DFT results

hafnium silicate [I4$_1$/amd, tetragonal], Mn$_{i}$ diffusion, path: the lowest for long-range travel along one line, charge +3; r2SCAN (remark: the supercell may bias an open shell's anisotropy; not checked against measurements); diffusion barrier at -1.5% volume change under isotropic (hydrostatic) strain: 0.730 eV; diffusion barrier at +1.5% volume change under isotropic (hydrostatic) strain: 0.699 eV; hopping barrier for (001) biaxial strain of -2%: 0.812 eV; hopping barrier for (001) biaxial strain of +2%: 0.618 eV; migration energy at -1% strain under uniaxial stress along [100], most favorable orientation: 0.776 eV; migration energy at +1% strain under uniaxial stress along [100], most favorable orientation: 0.729 eV
gallium nitride [P6$_3$mc, hexagonal], struck N lattice atom, wurtzite, PKA bonded to 4 Ga, 192-atom supercell at 0 K, recoil direction [0.45 -1 0.55 0.56], 32° from the direction to a bonded neighbor, impact parameter 1.0 Å with the Ga atom 1.6 Å ahead, single trajectory at a PKA energy of 15.7 eV; r2SCAN molecular dynamics; kinetic energy of the primary knock-on atom at 2.29 fs: 14.45 eV; kinetic energy of the primary knock-on atom at 3.83 fs: 12.03 eV; kinetic energy of the primary knock-on atom at 5.4 fs: 8.74 eV; kinetic energy of the primary knock-on atom at 8.04 fs: 6.12 eV; kinetic energy of the primary knock-on atom at 11.37 fs: 6.36 eV; kinetic energy of the primary knock-on atom at 17.4 fs: 1.86 eV
theta-alumina [C2/m, monoclinic], (v$_{Al}$ + Hf$_{Al}$) complex, q = +1, S = 3/2, at the Al site with 4 O neighbors (avg. 1.77 Å) and the Al site with 4 O neighbors (avg. 1.77 Å), approximately Cs symmetry; HSE06 (remark: the ground state is unsure); total aluminum spin population: -0.04 electrons; total hafnium spin population: -0.01 electrons; total oxygen spin population: 3.04 electrons
bare a-HfO$_2$ slab, reaction Hf(CF3COO)* + CF3COOH(g) → Hf(CF3COO)2* + H* (on O) at a top Hf atom (originally bonded to 5 O), 1.19 nm² slab cell; ωB97M-V//r2SCAN+rVV10 (remark: not checked against measurements; a state may be metastable; one patch of a glass that a learned potential made); ligand uptake energy (negative = exothermic): -2.22 eV
CH$_3$(ads) on (Al,Sc)-terminated Al$_3$Sc(111) (Sc precoverage = 10.3 atoms/nm²), slab cell with a surface area of 1.16 nm²; optB88-vdW//rev-vdW-DF2 (remark: the same calculation in rev-vdW-DF2 missed its lab check on clean surfaces); adsorption energy, with more negative values meaning stronger binding: -2.84 eV; change in E$_{ads}$ with respect to the pristine surface (positive = less strongly bound): -0.70 eV
α-cristobalite SiO$_2$(101) with 4.9 single Si-OH groups per nm², reaction O-ZnMe* + O3 → O-Zn(OOOMe)* (oxidant's insertion; following O-H* + ZnMe2 → O-ZnMe* + CH4; the grafted Zn is bonded to one O of the surface), in-plane supercell area 1.63 nm²; transition-state theory on HSE06-D3(BJ)//r2SCAN+rVV10 (remark: not checked against measurements; a spin crossing wasn't calculated; its electronic state is in doubt; one determinant describes ozone poorly; the surface has already gained unpaired spins); common logarithm of the rate constant in s⁻¹ for the adsorbed reactant to cross the barrier at 100 °C: 9.7; common logarithm of the rate constant in s⁻¹ for the adsorbed reactant to cross the barrier at 200 °C: 10.2; common logarithm of the rate constant in s⁻¹ for the adsorbed reactant to cross the barrier at 300 °C: 10.6; common logarithm of the rate constant in s⁻¹ for the adsorbed reactant to cross the barrier at 400 °C: 10.8
Si–N scission by H$_3$PO$_4$(aq) at SiF$_2$-NH in cyclo-SiF$_2$NH(SiH$_2$NH) (Si3N4 cluster model), microsolvated by 3 extra waters, 1 mol/L etchant, associative route; r2SCAN-D4/SMD//B3LYP-D4 (remark: this method missed its lab check; ωB97M-V's Si-N barriers are far below those from measured etch rates); Δ‡G at 25 °C (greatest increase from the reactants or any preceding local minimum): 36.8 kJ/mol; log10(k$_{Eyring}$/s⁻¹) per bond at 25 °C with 1 mol/L etchant: 6.3
silicon carbide [P6$_3$mc, hexagonal], Na_i at the C-terminated core of the 90° Shockley partial of a basal-plane dislocation, 4H polytype, Burgers vector 1/3⟨1-100⟩, line along ⟨11-20⟩, glide plane (0001), core structure: glide set, with the single-period reconstruction, one defect per 12.3 Å of line; r2SCAN (remark: this method missed its lab check in Si; the clean core has a lower form, which was corrected for); defect–dislocation interaction energy, attraction counted as positive, Fermi energy 0.51 eV above the valence band edge: 2.13 eV; defect–dislocation interaction energy, attraction counted as positive, Fermi energy 2.07 eV above the valence band edge: 2.94 eV
TiSi2 [Fddd], free-standing 0.87 nm thick (111) film, with a the shortest axis and c the longest, 14 atomic layers, both faces Si-terminated and cut 0.28 Å above the next Si layer, with 4.4 Cl atoms/nm² adsorbed in an ordered layer on the top face, 300 K, current along [1-10]; RPBE on rescaled r2SCAN geometries (remark: not checked against measurements); ballistic Landauer conductance per width: 4.34 G₀/nm; area-normalized ballistic conductance: 0.384 ×10¹⁵ S/m²; area-normalized ballistic conductance relative to bulk: 0.626; conductivity ratio σ/σ$_{bulk}$ assuming equal, constant relaxation times: 0.334
SiH2Cl adsorbed on Si-terminated tetragonal MoSi2(112) precovered with 3.6 (Cp) per nm², slab cell with a surface area of 1.65 nm²; RPBE//rev-vdW-DF2 (remark: the same calculation in rev-vdW-DF2 missed its lab check on clean surfaces; the search may have missed a lower arrangement of the layer); energy of formation from SiH$_4$(g), HCl(g) and H$_2$(g): 0.11 eV
diamond cubic silicon, (Co$_{i}$ + Zn$_{Si}$) complex, charge 0, spin 1/2, about Cs symmetry, nucleus: Co with 1 Zn at 2.40 Å and 9 Si at 2.46 to 2.84 Å, part of the defect and with the most spin; PBEsol on HSE06 geometries (remark: the ground state is unsure; may be spin-contaminated); Voronoi spin population of the atom: 0.930 electrons
6-layer stack of BN in Ab Bc Ca Bc Ab Bc stacking, atomic planes listed from the bottom, A/B/C for anions and a/b/c for cations; optB86b-vdW (remark: not checked against measurements); ⟨φ⟩_2 − ⟨φ⟩_1 (layer averages of the electrostatic potential at the atoms, numbered from the lowest layer): 163.2 mV; ⟨φ⟩_3 − ⟨φ⟩_2 (layer averages of the electrostatic potential at the atoms, numbered from the lowest layer): 141.2 mV; ⟨φ⟩_4 − ⟨φ⟩_3 (layer averages of the electrostatic potential at the atoms, numbered from the lowest layer): -140.2 mV; ⟨φ⟩_5 − ⟨φ⟩_4 (layer averages of the electrostatic potential at the atoms, numbered from the lowest layer): -141.8 mV; ⟨φ⟩_6 − ⟨φ⟩_5 (layer averages of the electrostatic potential at the atoms, numbered from the lowest layer): 112.5 mV
Ga-Zn-O in the amorphous phase (Ga:Zn at. ratio 2:1), Ga atom (bonded to 4 O; 2.42 Å from the defect) at interstitial H (charge -1; as a hydroxyl; nearest metals Ga at 2.4 Å, Ga at 2.4 Å, Ga at 2.6 Å, Ga at 2.9 Å and Ga at 3.0 Å); r2SCAN (remark: not checked against measurements; a learned potential made the glass; metals trap two of the electrons; includes a lasting rearrangement of the glass; without the cell's charged background, about 0.2 eV higher per unit of positive charge; with the core hole its sign may differ); initial-state Ga 1s core-level binding energy shift relative to the Ga average in the defect-free film: 0.04 eV; initial-state Ga 1s core-level binding energy shift relative to the same atom in the defect-free structure: 0.15 eV
gas-phase reaction Ru(C2H5)Cp(CO)2 + Si(CH3)(OSiH3)3 → Ru(CH3)Cp(CO)2 + Si(OSiH3)3(CH2CH3), second reactant: a molecular model of a methyl; surface modeled: a low-k organosilicate; transition-state theory with Eckart tunneling on r2SCAN-D4//ωB97X-D3(BJ) (remark: not checked against measurements; part of the path wasn't followed, so the barrier may be higher; another path may be far faster); log10 of the bimolecular rate constant in cm³/(molecule·s) at 100 °C (high-pressure limit): -56.0; log10 of the bimolecular rate constant in cm³/(molecule·s) at 200 °C (high-pressure limit): -47.9; log10 of the bimolecular rate constant in cm³/(molecule·s) at 300 °C (high-pressure limit): -42.5; log10 of the bimolecular rate constant in cm³/(molecule·s) at 400 °C (high-pressure limit): -38.7
amorphous-phase Ga$_2$O$_3$, O atom (bonded to 3 Ga at 1.84 to 2.00 Å) (the 3rd highest in coupling of 3 such), sample 6, generated by quenching, no defect introduced; r2SCAN (remark: such values missed their lab check; a learned potential made the glass); ¹⁷O C_Q: 5.10 MHz; EFG asymmetry parameter η: 0.46
amorphous Al3O3N, reaction Al-N + NH3 → Al-NH2 + H-N of one molecule with one Al-N bond, lowest found in a search over such bonds; r2SCAN on r2SCAN+rVV10 geometries (remark: barely checked against measurements; a learned potential made the glass; probably about 0.2 eV too low, to judge by coupled cluster on molecules; the search is unsure in glasses with a metal; the molecule may have easier ways to react); ΔE‡ (relative to the separated gas molecule and glass): 1.39 eV
BH$_3$* → BH$_2$* + H* on Ru(0001) precovered with 11.8 O/nm², slab cell with a surface area of 1.02 nm²; rev-vdW-DF2; d(B–H) at the transition state for the bond being cleaved: 1.79 Å; rigid-slab imaginary frequency at the first-order saddle point, given as a positive number: 396 cm⁻¹; net Bader charge of the adsorbate at the transition state: -0.04 e; ΔE$_{ZPE}$‡ for the forward reaction: -0.08 eV
non-crystalline InGaZnO$_4$ formed by cooling at 270 kelvin per picosecond, In atom (with a share of the trapped electrons; neighbours O at 2.09, 2.16, 2.23 and 2.49 Å; nearest metal In at 2.75 Å; 3.03 Å from the defect) at interstitial H (charge -1; as a hydroxyl; nearest metals Zn at 2.3 Å, Zn at 2.4 Å, In at 3.0 Å, Ga at 3.0 Å and In at 3.0 Å); r2SCAN (remark: not checked against measurements; a learned potential made the glass; metals trap two of the electrons, and in HSE06 such forms are almost never as stable as charge +1; without the cell's charged background, about 0.2 eV higher per unit of positive charge; with the core hole its sign may differ); initial-state In 1s core-level binding energy shift relative to the In average in the defect-free film: 0.48 eV; initial-state In 1s core-level binding energy shift relative to the same atom in the defect-free structure: 0.42 eV
added Sb atom in a-Ru$_{70}$Ta$_{30}$, atom relaxed after insertion at the largest voids, unweighted mean over sites; r2SCAN (remark: this method missed its lab check; a learned potential made the glass; other atoms move most in some hops; single hops understate the barrier to diffusion); lowest hopping barrier (single jump): 1.59 eV
AlH3(N(CH3)3) adsorbed on Rh(111) precovered with 2.5 Me-amd per nm², 1.57 nm² cell, Me-amd: N,N'-dimethylacetamidinate; rev-vdW-DF2 (remark: this method missed its lab check on clean surfaces; it may split as it lands); adsorption energy, with more negative values meaning stronger binding: -3.18 eV
O dangling bond with one Si back-bond near the SiO$_2$/Si(111) interface (model 2), 0.7 Å into the amorphous SiO2 from interface 2, total charge 0, reaction: O-H → bare O + H in a nearby bond; r2SCAN + harmonic transition-state theory (remark: one path at one site in one model; only H's modes are counted; no tunnelling; not checked against measurements); KIE (k$_H$/k$_D$) of the forward reaction at 125 °C: 4.7; KIE (k$_H$/k$_D$) of the forward reaction at 400 °C: 2.7; ratio of reverse rate constants for H and D, k$_r$(H)/k$_r$(D), at 125 °C: 1.8; ratio of reverse rate constants for H and D, k$_r$(H)/k$_r$(D), at 400 °C: 1.6
bare, unpassivated (111) Cu$_2$O, Cl atom (in Cl4Si2; bonded to Si; one of 3 alike) of reacted Si2Cl6 (split into Cl4Si2 (on Cu and O) and 2 × Cl (on Cu)), surface coverage 0.81 nm⁻²; PBEsol ΔSCF on r2SCAN+rVV10 geometries (remark: its lab check passed, but had no case like this; another termination may be more stable; the surface is metastable, as it has a lower form; other products may be lower); Cl 2p3/2 BE (vs. E$_{vac}$ of the adsorbate-free surface, one-point calibration to experiment): 204.83 eV
W substituting for Hf at the 180° domain wall on (100) in ferroelectric orthorhombic (Pca2_1) HfO$_2$, no sign change of the tetragonal X$_2$⁻ mode, polar layers in register, net charge +2, defect at fractional position (0, 0, 0) of the nonpolar parent, wall area 51 Å² per defect, wall migration by the shift-inside path (O stays in its cation tetrahedron); LDA on r2SCAN+rVV10 geometries (remark: not checked against measurements; depends on the cell's width); DW migration barrier, defect-free, same wall area: 0.316 eV
hydroxyl-covered monoclinic ZrO$_2$(-111) with a bridging OH density of 4.5 × 10¹⁴ cm⁻², surface Zr atom (bonded to 6 O, and to N of the adsorbate; 1.3 Å below the adsorbate-free surface's top heavy atom) beside intact adsorbed BuNH2, surface coverage 0.75 nm⁻²; r2SCAN+rVV10 (remark: a bond of the surface opens); d$_{min}$(Zr–O): 2.06 Å; largest bonded Zr–O distance: 2.25 Å; Zr–N bond length to the adsorbate: 2.40 Å